Simulation summary

Calculations on thermally activated (plasma-free) ALD of CoSi2 on CoSi2(110) exposing both Co and Si, half-cycles in the order CoH(PF3)4, SiH2Cl2 (doses: 10 Pa for 2 s then 100 Pa for 10 s, with 5 s purges) with a mean-field microkinetic model on rev-vdW-DF2 (worse than guessing on published processes) (remark: this model missed its lab check; growth from the precursor alone may be false; some by-products' volatility is assumed; saturation is unsure, as dense layers rebuild the surface; no growth of CoSi2; that may be false, as this functional puts deposition too far uphill; not yet steady) yield a net areal density of Co atoms added per cycle at 400 °C of 0.026 atoms/nm² and a net areal density of Si atoms added per cycle at 400 °C of 0.052 atoms/nm².